Computed values

According to r²SCAN, oxygen vacancy with incorporated hydrogen near the interface between amorphous HfO2 and the amorphous SiO2 beneath it (1.5 Å into the amorphous SiO2 from interface 1) (remark: one site in one model; not checked against measurements) has a binding energy of H relative to a free H atom (positive if bound), charge state +1 before and after binding of 4.06 eV, a binding energy of H relative to a free H atom (positive if bound), charge state 0 before and after binding of 2.34 eV and a binding energy E_b referenced to an isolated H atom, positive for a bound state, for the Fermi level at the middle of the amorphous HfO2 band gap of 3.22 eV.